Simulation summary

Compound, Symmetry, Functional, Fermi-level density of states [per eV per atom]
rhombohedral YMgAu4Ga2, R-3m, DFT-r2SCAN, 0.33